r²SCAN run on Co3NiPt5 (space group Imm2) finished: formation energy = -0.13 eV/atom
the study of a defect (r²SCAN, against HSE06's band edges) run on AlBe2HgCuTe5 (space group #21), interstitial H finished: defect's formation energy in mid-gap, under the growth that favours it = 1.36 eV
r²SCAN run on lutetium hafnium sulfide Lu2HfS5 (space group #63) finished: magnetic moment = 0.00 μB/atom
r²SCAN run on monoclinic ZrO2 (space group P21/c), (11-1) surface finished: adsorption energy of whole H2 in r2SCAN = -0.13 eV